Simulation summary

orthorhombic W2IrPt in #25; MACE-MPA-0 (machine-learned potential) (remark: without LO-TO splitting); maximum zone-center phonon frequency (no LO-TO splitting) 152 cm^-1